DFT-PBE run on monoclinic BiMn2SbSe4I2 (space group Cm) (remark: doubtful: it includes the strain energy of another functional's geometry) finished: ΔH_mix relative to MnSbSe2I (C2/m) and MnBiSe2I (C2/m) = 0.314 meV atom⁻¹